DFT results

| Compound | Symmetry | Method | Remark | Result |
|---|---|---|---|---|
| monoclinic Ag2HfF6 (silver hafnium fluoride) | P21/c | DFT (r2SCAN) | - | CBM effective mass 0.59 m₀ |
| orthorhombic Mg2MnSe3 (magnesium manganese selenide) | Imm2 | r2SCAN+rVV10 | - | compression modulus 52 GPa |
| tetragonal intermetallic RuPd | P4/nmm | DFT (r2SCAN) | - | spectral width of the indefinite-permittivity range 0.00 eV; average imaginary part of the interband relative permittivity (800–2500 nm) 80 |
| hexagonal MgAgP (magnesium silver phosphide) | P63/mmc | DFT (r2SCAN) | - | atomic volume 18.1 Å³/atom |
| hexagonal Ba2AuGe3 (barium gold germanide) | P-6m2 | DFT (r2SCAN) | - | real permittivity ε′ at 633 nm -3.1; imaginary permittivity ε″ at 633 nm 14 |
| hexagonal La3FeInS7 (lanthanum iron indium sulfide) | P63 | DFT (r2SCAN) | - | 11 component of the elastic stiffness tensor in Voigt notation 93.4 GPa; 12 component of the elastic stiffness tensor in Voigt notation 38.5 GPa; 13 component of the elastic stiffness tensor in Voigt notation 41.7 GPa; 33 component of the elastic stiffness tensor in Voigt notation 70.9 GPa; 44 component of the elastic stiffness tensor in Voigt notation 27.4 GPa |
| triclinic C16H17NO3S2 | P-1 | r2SCAN+rVV10 shifted to the HSE06 gap | - | n(589 nm) at 55° from the b axis 1.72; refractive index at 26° from [001] at a wavelength of 589 nm 1.87; n (λ = 589 nm, E at 25° to a) 2.16 |
| hexagonal Ti6PtAs2 (titanium platinum arsenide) | P-62m | DFT (r2SCAN) | - | bare plasma frequency ωpl 3.14 eV; r.m.s. Fermi speed 2.88 ×10⁵ m/s; ρλ 15.1 ×10⁻¹⁶ Ω m²; minimum plasma frequency 2.08 eV; largest principal plasma frequency 4.57 eV; ρ0λ along the best axis 7.30 ×10⁻¹⁶ Ω m² |
| NdY2In3Se6 | C2/m | hybrid DFT (HSE06) | 4f levels left out | calculated smallest direct gap 1.64 eV |
| RaBi2Nb2O9 | Fmm2 | DFT (r2SCAN) | - | occupation n_2p per O atom 5.0; mean energy of the filled oxygen 2p states measured from the valence band edge -2.16 eV |
| Rb2PbNiBr6 | Fm-3m | r2SCAN+U+rVV10 | - | CBM effective mass 2.00 m₀ |
| monoclinic Rb2Na3I5 (rubidium sodium iodide) | C2/m | hybrid DFT (HSE06) | - | calculated smallest direct gap 4.57 eV; calculated band-gap energy (incl. SOC) 4.29 eV; calculated spin-orbit-corrected direct band-gap energy 4.29 eV |
| tetragonal intermetallic VGa | P4/mmm | DFT (r2SCAN) | - | average imaginary part of the interband relative permittivity (800–2500 nm) 12 |
| Ca5TiN4F2 | Amm2 | DFT (r2SCAN) | - | formation energy per atom -1.97 eV per atom |
| β-calcium borohydride | P42/m | DFT (r2SCAN) | - | ab-plane hole mass 1.1 m₀; effective mass of holes in the c direction 1.5 m₀ |
| CrP2O6 | C2/c | r2SCAN+U | - | 11 component of the elastic stiffness tensor in Voigt notation 40.6 GPa; 12 component of the elastic stiffness tensor in Voigt notation 29.6 GPa; 13 component of the elastic stiffness tensor in Voigt notation 32.6 GPa; 22 component of the elastic stiffness tensor in Voigt notation 147 GPa; 23 component of the elastic stiffness tensor in Voigt notation 55.9 GPa; 33 component of the elastic stiffness tensor in Voigt notation 93.7 GPa |